First-principles data

r2SCAN ΔSCF gives substitutional Cu on the Ga site in GaAs (charge -2, atom: As with 1 Cu at 2.36 Å and 3 Ga at 2.42 Å, 2.4 Å from the defect) (remark: such values missed their lab check; one k-point can split like atoms by about 0.3 eV) a core-level As 3d binding-energy shift (relative to the perfect crystal) of -0.91 eV, an initial-state part of the As 3d shift (relative to the perfect crystal) of -0.92 eV and a final-state (screening) part of the As 3d shift (relative to the perfect crystal) of 0.01 eV.
PBEsol ΔSCF on HSE06 geometries predicts that an As atom (bonded to 1 H at 1.52 Å, 1 Ga at 2.49 Å, 1 Al at 2.57 Å and 1 In at 2.79 Å; 1.0 Å into the In0.5Ga0.5As from the interface) in a stack of Al2O3 on the As-terminated (001) face of In0.5Ga0.5As (remark: atoms' shifts narrowly missed their lab check; one small model of the interface; the alloy is an ordered stand-in) has a core-level As 3d binding-energy shift (relative to the mean line inside the In0.5Ga0.5As) of 0.62 eV, an initial-state part of the As 3d shift (relative to the mean line inside the In0.5Ga0.5As) of 0.30 eV and a final-state (screening) part of the As 3d shift (relative to the mean line inside the In0.5Ga0.5As) of 0.32 eV.
r2SCAN ΔSCF gives the H-As pair (H(i)–As(N)) in GaN (charge +1, atom: As with 4 Ga at 2.27 to 2.28 Å, part of the defect) (remark: such values missed their lab check) a core-level As 3d binding-energy shift (relative to As on Ga's site at charge +2) of -4.34 eV, an initial-state part of the As 3d shift (relative to As on Ga's site at charge +2) of -4.38 eV and a final-state (screening) part of the As 3d shift (relative to As on Ga's site at charge +2) of 0.04 eV.
r2SCAN ΔSCF predicts that As on Si's site next to interstitial H in α-quartz SiO2 (space group P3221) (charge 0, atom: As with 3 O at 1.77 to 1.79 Å, part of the defect) (remark: such values missed their lab check) has a core-level As 3d binding-energy shift (relative to As on Si's site at charge +1) of -3.12 eV, an initial-state part of the As 3d shift (relative to As on Si's site at charge +1) of -3.57 eV and a final-state (screening) part of the As 3d shift (relative to As on Si's site at charge +1) of 0.45 eV.
HSE06 ΔSCF on r2SCAN geometries gives As on Ge's site next to P on Ge's site in diamond-cubic Ge (space group Fd-3m) (at the measured lattice, charge 0, atom: As with 3 Ge at 2.47 Å, part of the defect) (remark: such values missed their lab check; one k-point can split like atoms by about 0.3 eV) a core-level As 3d binding-energy shift (relative to As on Ge's site at charge +1) of -0.99 eV.